When a vanadium-on-Mo substitution in trigonal CsScMo2O8 (space group #164) (sublattice concentration 1/6) is calculated with DFT-PBEsol, the total spin magnetic moment of the cell is 1 μB and the largest atomic spin magnetic moment is 0.315 μB.
We ran DFT (LDA) on Zr_Al in chalcopyrite AgAlSe2 (space group #122) (sublattice concentration 1/10) and found that its total spin magnetic moment of the cell is 0.926 μB and its largest atomic spin magnetic moment is 0.816 μB.
When P substituting for Te in TeO3 (space group R-3c) (1 in 8) is calculated with DFT (LDA), the total spin magnetic moment of the cell is 1 μB and the largest atomic spin magnetic moment is 0.097 μB.
When V_Bi^{0} (site 2 of 2) in tetragonal CsRbMg2Bi2 (space group #99) (calculated in a cell of 48 atoms) is calculated with WC (remark: doubtful), the total spin magnetic moment of the cell is 0.000 μB and the largest atomic spin magnetic moment is 0.000 μB.
We ran DFT (LDA) on Sb_Te (next to 3 Cd and 1 Zn) in trigonal CdZn3Se2Te2 (space group #156) (with 12.5% antimony) (remark: doubtful: the moment doesn't fit the electron count, so bands are partly filled on this k-mesh) and found that its total spin magnetic moment of the cell is 0.666 μB and its largest atomic spin magnetic moment is 0.313 μB.
When Ce substituting for Ba (site 1 of 2) in Ba2WO5 (space group Pnma) (1 in 8) is calculated with r2SCANh (remark: doubtful), the total spin magnetic moment of the cell is 2 μB.
We ran DFT-r2SCAN on V_Gd^{0} in tetragonal CsGdTe4 (space group #125) (calculated in a cell of 24 atoms) (remark: doubtful) and found that its total spin magnetic moment of the cell is 20.89 μB and its largest atomic spin magnetic moment is 7.106 μB.
We ran r2SCAN+rVV10 on As_P in monoclinic CrPS4 (space group #12) (sublattice concentration 1/6) and found that its total spin magnetic moment of the cell is 18 μB and its largest atomic spin magnetic moment is 2.846 μB.
When V_Al^{0} (site 1 of 2) in tetragonal ordered Ga0.25Al0.75N (space group #121) (calculated in a cell of 40 atoms) is calculated with PBEsol+SOC, the total spin magnetic moment of the cell is 2.999 μB, the largest atomic spin magnetic moment is 0.422 μB and the max. abs. orbital moment on a single atom is 0.000 μB.
We ran DFT-r2SCAN on Cu_Zn (site 1 of 2) in monoclinic MgCd3Zn2O6 (space group #6) (sublattice concentration 1/4) and found that its total spin magnetic moment of the cell is 1 μB and its largest atomic spin magnetic moment is 0.646 μB.
We ran DFT-r2SCAN on V_Na^{0} (site 1 of 2) in rhombohedral KNa2YCl6 (space group #146) (calculated in a cell of 30 atoms) and found that its total spin magnetic moment of the cell is 1 μB and its largest atomic spin magnetic moment is 0.220 μB.
We ran mBJ on B substituting for Si in ilmenite-type ZnSiO3 (space group R-3) (1 in 8) and found that its total spin magnetic moment of the cell is 1 μB and its largest atomic spin magnetic moment is 0.255 μB.
When V_O^{0} (next to 3 Fe and 1 Zr) in orthorhombic Fe2ZrO5 (space group #63) (calculated in a cell of 48 atoms) is calculated with DFT-PBEsol (remark: doubtful: the moment doesn't fit the electron count, so bands are partly filled on this k-mesh), the total spin magnetic moment of the cell is 0.767 μB and the largest atomic spin magnetic moment is 3.700 μB.
When Ti_V in monoclinic Sr2V2O7 (space group #12) (sublattice concentration 1/6) is calculated with r2SCAN+rVV10, the total spin magnetic moment of the cell is 1 μB and the largest atomic spin magnetic moment is 0.443 μB.
When Mo_Ti (16-fold site) in η-carbide-type Ti4Ni2O (sublattice concentration 1/16) is calculated with DFT-PBEsol (remark: doubtful), the total spin magnetic moment of the cell is 1.726 μB.
We ran DFT-HSE06 on a neutral As vacancy (4-fold site) in KMg2Cd2As3 (space group R-3m) (32-atom cell) (remark: doubtful) and found that its total spin magnetic moment of the cell is 0.500 μB and its largest atomic spin magnetic moment is 0.044 μB.
When Mn substituting for Co in Sr2CoTaO6 (space group Fm-3m) (1 in 4) is calculated with DFT-PBEsol, the total spin magnetic moment of the cell is 4 μB and the largest atomic spin magnetic moment is 2.606 μB.
We ran DFT-HSE06 on Mn_Pb in rock salt PbTe (space group #225) (sublattice concentration 1/16) and found that its total spin magnetic moment of the cell is 5 μB and its largest atomic spin magnetic moment is 4.722 μB.
When P_Br^{0} in tetragonal Zn2PBr (space group #122) (calculated in a cell of 32 atoms) is calculated with TASK (remark: doubtful: the moment doesn't fit the electron count, so bands are partly filled on this k-mesh), the total spin magnetic moment of the cell is 0.667 μB and the largest atomic spin magnetic moment is 0.091 μB.
When Ru_W in scheelite-type BaWO4 (space group #88) (sublattice concentration 1/8) is calculated with BLYP, the total spin magnetic moment of the cell is 2.003 μB and the largest atomic spin magnetic moment is 1.054 μB.
We ran r2SCAN+rVV10 on V_In^{0} (site 2 of 2) in trigonal InGaAl2N4 (space group #156) (calculated in a cell of 48 atoms) and found that its total spin magnetic moment of the cell is 3 μB and its largest atomic spin magnetic moment is 0.650 μB.
When V_Mo^{0} in rhombohedral MgSc2MoO6 (space group #146) (calculated in a cell of 40 atoms) is calculated with DFT-PBEsol, the total spin magnetic moment of the cell is 2 μB and the largest atomic spin magnetic moment is 0.338 μB.
We ran DFT-r2SCAN on Mo_Ga in chalcopyrite AgGaS2 (sublattice concentration 1/10) and found that its total spin magnetic moment of the cell is 1 μB and its largest atomic spin magnetic moment is 0.635 μB.
When a neutral Cu-on-As antisite in CuAsO4 (space group I-4) (24-atom cell) is calculated with DFT-r2SCAN, the total spin magnetic moment of the cell is 4 μB and the largest atomic spin magnetic moment is 0.922 μB.